{"compound": "monoclinic SnSi2Ge2O9", "space_group": "C2", "method": "vdW-DF3-opt2", "excess enthalpy over a mechanical mixture of C2 SnGe4O9 and C2 SnSi4O9 [meV atom⁻¹]": -10.14}